Formula	Space group	Functional	Result
KPd₂As₂	I4/mmm	r2SCAN+rVV10	volume 20.0 Å³ per atom
Zn₂Hf₅N₃	R-3m	r2SCAN	density 12.04 g/cm³; energy above competing phases 99 meV/atom; cohesive energy 6.16 eV/atom; states at Fermi level 0.44 per eV per atom